First-principles data

PBEsol + Boltzmann transport with a constant mean free path run on Rb2Au3 (Immm), r2SCAN structure, axes a < b < c (remark: the same calculation in r2SCAN missed its lab check; so anisotropic that a polycrystal's value can lie far from the mean) finished: ordinary RH at 295 K (H ∥ a, low-field limit, negative if electron-like) = -6.11 ×10⁻¹⁰ m³/C, low-field Hall coefficient R0 for H ∥ b at T = 295 K = -6.97 ×10⁻¹⁰ m³/C, ordinary Hall coefficient R0 in the low-field limit (T = 295 K, H ∥ c, negative for electrons) = 1.36 ×10⁻¹⁰ m³/C, direction-averaged ordinary low-field Hall coefficient RH at 295 K (negative for electrons) = -3.90 ×10⁻¹⁰ m³/C
r²SCAN run on amorphous In-Ga-Zn oxide (In:Ga:Zn = 10:1:1), O atom (bonded to 2 In and 2 Zn; 3.56 Å from the defect) at an O vacancy holding two H (charge +2; as one H on metal and a hydroxyl; the missing O was bonded to 3 In and 1 Zn; nearest metals In at 1.9 Å, In at 2.3 Å, Zn at 2.6 Å, In at 2.8 Å and In at 3.4 Å) (remark: not checked against measurements; a learned potential made the glass; without the cell's charged background, about 0.2 eV higher per unit of positive charge; with the core hole its sign may differ) finished: O 1s BE shift (initial state only) vs. mean O BE of the defect-free film = -0.01 eV, initial-state ΔBE(O 1s) vs. the same atom without the defect = 0.00 eV
rev-vdW-DF2 run on *Mo(C₆H₆) → *Mo + *C₆H₆ on Mo(321) (remark: this method puts whole depositions too far uphill) finished: reaction energy with each species adsorbed separately = 0.14 eV
rev-vdW-DF2 run on SiI₂N(CH₃)₂(a) → SiIN(CH₃)₂(a) + I(a) step on the C49-TiSi₂(021) slab terminated by Si (bulk cell with a < c < b) finished: dTS(Si-I), breaking bond = 4.50 Å, TS imaginary mode frequency with a frozen slab (absolute value) = 23 1/cm, net charge on the adsorbate at the saddle point (Bader partitioning) = -0.87 e, ΔZPE‡ (forward) = -0.01 eV
r²SCAN run on amorphous indium gallium zinc oxide with an atomic ratio of In:Ga:Zn = 3:1:1, O atom (bonded to 1 In and 3 Zn; 3.78 Å from the defect) at an O vacancy (charge 0; the missing O was bonded to 2 In and 1 Zn; nearest metals In at 1.7 Å, Zn at 1.8 Å, In at 1.9 Å, In at 3.3 Å and Zn at 3.3 Å) (remark: such values missed their lab check; a learned potential made the glass; it may ionize in a larger cell; includes a lasting rearrangement of the glass; the sign means little, as η is near 1) finished: ¹⁷O QCC (C_Q) = 2.49 MHz, asymmetry ηQ of the quadrupole coupling tensor = 0.97
r²SCAN run on a-InZnO (In:Zn = 1:3), Zn atom (neighbours O at 1.93, 2.04, 2.12 and 2.15 Å; H at 1.77 Å; nearest metal Zn at 2.66 Å; 1.77 Å from the defect) at interstitial H (charge -1; as H on metal; nearest metals Zn at 1.8 Å, Zn at 1.9 Å, In at 2.1 Å, Zn at 2.9 Å and Zn at 3.0 Å) (remark: not checked against measurements; a learned potential made the glass; usually not the lowest form at this charge; without the cell's charged background, about 0.2 eV higher per unit of positive charge; with the core hole its sign may differ) finished: Zn 1s BE shift (initial state only) vs. mean Zn BE of the defect-free film = 0.16 eV, initial-state ΔBE(Zn 1s) vs. the same atom without the defect = 0.07 eV
ωB97X-D3(BJ) run on gaseous YI2, name: yttrium diiodide finished: charge on the Y atom from Hirshfeld population analysis (HPA) = 0.49 e, q_Hirshfeld per I atom = -0.24 e, Hirshfeld Nα − Nβ for the Y atom = 0.93, Hirshfeld spin on each I = 0.03
r²SCAN run on Ti-doped InGaZnO₄ (R3m, 6.25% of In sites, 7.7×10²⁰ cm⁻³), Ga and Zn on separate crystal planes, periodically arranged neutral dopants, cell fixed to the undoped r2SCAN one, spin-orbit interaction omitted (remark: not checked against measurements) finished: EV(doped) − EV(undoped) with the host cores aligned = 0.011 eV, spectral weight retained by the valence band edge = 98 %, Ti share of the VB edge = 0.0 %, dopant-induced CB edge shift (host-core reference) = 0.028 eV, remaining spectral weight at the bottom of the conduction band = 98 %, projection of the CBM state onto Ti = 0.9 %
HSEsol run on InGaZnO4 (P2/m), Zn on Ga's site, with its cations ordered, in its lowest form at each charge (remark: not checked against measurements) finished: relaxation volume in charge state +1 with the Fermi level at the valence band maximum = 1.8 Å³, Ω_rel for q = +1 with EF at the conduction-band minimum = 5.5 Å³
r2SCAN-D4//ωB97X-D3(BJ) run on the gas-phase dissociation BMe2(CH2tBu) → BMe2 + CH2tBu (remark: not checked against measurements) finished: dissociation energy at 0 K = 3.87 eV
HSE06 run on Si-I, complex formed by substitutional Zn and a Cu interstitial defect (Zn_{Si}–Cuᵢ), charge 0, spin 1/2, about Cs symmetry, nucleus: Si with 4 Si at 2.36 to 2.37 Å, 3.82 Å from the atom with the most spin, mean of 2 alike finished: integrated spin magnetization in the atom's Voronoi volume = 0.029 electrons, s contribution to the site's PAW-sphere spin magnetisation = 0.002 electrons, p-projected spin magnetization within the atom's PAW sphere = 0.012 electrons, d-orbital spin population in the atom's PAW sphere = 0.001 electrons
r²SCAN run on polar orthorhombic (Pca21) ZrO₂ with Zn on 3.12% of the cation sites and W on 3.12% of the cation sites, fully relaxed (zero stress), one Zr₃₀ZnWO₆₄ SQS realization, single ferroelectric domain, Voigt axes 1 ∥ long lattice vector and 3 ∥ P counted from fluorite (remark: not checked against measurements) finished: stiffness coefficient C44 = 81 GPa, stiffness coefficient C55 = 75 GPa, stiffness coefficient C66 = 107 GPa
transition-state theory on PBE0-D3(BJ) run on the gas-phase reaction Ru(EtCp)Me(CO)2 + SiH4 → Ru(EtCp)H(CO)2 + SiH3Me (remark: not checked against measurements; oxidative addition wasn't searched) finished: log10 of the reaction frequency per molecule (s⁻¹) in 100 Pa of co-reactant at 200 °C = -20.2, log10 of the reaction frequency per molecule (s⁻¹) in 100 Pa of co-reactant at 300 °C = -16.3, log10 of the reaction frequency per molecule (s⁻¹) in 100 Pa of co-reactant at 400 °C = -13.5
rev-vdW-DF2 run on Pt(CH₃)(CO)* on Pt(111) (remark: this method missed its lab check) finished: E_f (vs. Pt(s), CH₄(g), H₂O(g), H₂(g)) = 1.95 eV
r²SCAN run on AlAs (F4̄3m), Sb substituting for As at the (110) antiphase boundary, after in-plane rigid-body translation from the ideal configuration, in the 0 charge state finished: distance between antimony and its closest atom, for Sb on the site nearest the fault plane = 2.609 Å, shortest interatomic distance to Sb at a site far from the fault = 2.603 Å, relaxation volume far from the fault = 11.6 Å³
r2SCAN + T-matrix and Boltzmann transport run on 4H-SiC (P6₃mc), substitutional Sn impurity at the C site (SnC), 4H polytype, carbon h site, +1 charge state with 1 unpaired spin, defect density 1e20 cm⁻³, without electron-phonon scattering (remark: this method missed its lab check on dopants that give free carriers; leaves out scattering by the defect's spin or reorientation; rough, as its electronic state depends on the k-points) finished: average phonon-defect scattering rate at 2 THz due to the mass difference only = 1.3 ns⁻¹, average phonon-defect scattering rate at 3 THz due to the mass difference only = 11 ns⁻¹, average phonon-defect scattering rate at 4 THz due to the mass difference only = 78 ns⁻¹, average phonon-defect scattering rate at 6 THz due to the mass difference only = 310 ns⁻¹, average phonon-defect scattering rate at 8 THz due to the mass difference only = 79 ns⁻¹, average phonon-defect scattering rate at 12 THz due to the mass difference only = 76 ns⁻¹
ωB97M-V//PBE0-D3(BJ) run on gaseous AlCl finished: multiplicity (2S + 1) of the ground state = 1
r2SCAN+rVV10 on rescaled rev-vdW-DF2 geometries run on Cl in place of one Ru atom 3.0 Å below the Ru(10-10) surface (remark: the same calculation in rev-vdW-DF2 missed its lab check on pure metals) finished: substitutional formation energy E_f (μ_Cl from gaseous HCl minus 1/2 H₂, μ_Ru from bulk solid Ru) = 4.66 eV, E_seg (vs. equivalent site 4.6 Å deep, negative when this site is preferred) = 0.02 eV
r²SCAN run on polar orthorhombic (Pca21) HfO₂ with Sc on 3.12% of the cation sites and Ta on 3.12% of the cation sites, stress-free, one Hf₃₀ScTaO₆₄ SQS, homogeneous ferroelectric reversal, oxygen shifting across the cation planes via the Pbcm phase (remark: not checked against measurements) finished: polarization switching barrier = 179.9 meV per formula unit, energy of the polarization-reversed state with respect to the starting state, for a fixed dopant arrangement = -0.1 meV per formula unit, switched charge density along c divided by two (Ps) = 69.5 μC cm⁻²
ωB97M-V/SMD//B3LYP-D4 run on sixth transition state in the aqueous cleavage of the Ge-O bond of GeF3-OGe(OH)3 (a cluster model of GeO2) by H2O2 (keeping its O-O bond), 3 further explicit waters, etchant at 1 mol/L, associative path; at this point: Ge-O breaks finished: IAO charge on the central Ge atom = 1.86 e, IAO partial charge of the leaving oxygen atom = -0.86 e
r²SCAN run on amorphous indium gallium zinc oxide with an atomic ratio of In:Ga:Zn = 1:1:4, In atom (bonded to 5 O at 2.09 to 2.19 Å), pristine structure from quench run 4 (remark: such values missed their lab check, which had only other elements; a learned potential made the glass) finished: ¹¹⁵In NMR quadrupolar coupling parameter C_Q = 298 MHz, asymmetry ηQ of the quadrupole coupling tensor = 0.30
HISS run on N-for-O substitution in amorphous In-Zn oxide with 1 In to every 2 Zn, on a fourfold-coordinated O site with In neighbors at 2.11, 2.13, 2.26 and 2.32 Å in the defect-free host (remark: a learned potential made the glass; not checked against measurements, and a related check on crystals missed; one site in one model; includes a lasting rearrangement of the glass) finished: E_CBM - E(-/+) = 1.02 eV, E(-/+) - E_VBM = 1.92 eV
HISS run on N_O in amorphous In-Ga-Zn-O (In:Ga:Zn = 2:1:3), O site, first coordination shell in the undefected structure: 2 Zn (1.88, 1.92 Å) + 1 In (2.04 Å) (remark: a learned potential made the glass; not checked against measurements, and a related check on crystals missed; a single hole may be bound too weakly; one site in one model; includes a lasting rearrangement of the glass) finished: E_CBM - E(0/+) = 0.36 eV, E(0/+) - E_VBM = 2.84 eV
r2SCAN molecular dynamics run on pristine ZrN(100), recoil ejection of N from the surface, outermost surface N, 5-fold coordinated to Zr, kicked straight out along the normal, lateral cell area 0.84 nm², 0 K (remark: not checked against measurements) finished: estimated asymptotic outward kinetic energy of N for an initial recoil energy of 9.272 eV = 0.13 eV, estimated asymptotic outward kinetic energy of N for an initial recoil energy of 12.03 eV = 3.25 eV